Task: estimate the HSE06 on r²SCAN geometries result for an O atom (neighbours In at 2.05 Å (which has 4 O), In at 2.11 Å (6 O), In at 2.13 Å (4 O); 2.97 Å from the defect) at an O vacancy holding one H (charge -1; as H on metal; the missing O was bonded to 2 In and 1 Ga; nearest metals In at 2.0 Å, In at 2.0 Å, In at 3.4 Å, In at 3.4 Å and In at 3.5 Å) in amorphous indium-gallium oxide (3:1 In:Ga) (remark: such values missed their lab check; a learned potential made the glass; metals trap two of the electrons, and in HSE06 such forms are almost never as stable as charge +1).
Answer: quadrupole coupling C_Q of ¹⁷O 5.60 MHz and field-gradient asymmetry η 0.38

Q: What does ωB97M-V/SMD//B3LYP-D4 give for the second transition state in the aqueous cleavage of the Si-N bond of Si(NHSiH3)2(NH2)-NH2 (a cluster model of silicon nitride) by water (helped by H2PO4⁻) (3 further explicit waters, etchant at 1 mol/L, associative path; at this point: H transfer)?
A: The Si-N Wiberg bond order (bond to the leaving group) is 0.37, the intrinsic atomic orbital charge on the central Si is 1.72 e and the intrinsic atomic orbital charge on the leaving N is -0.76 e.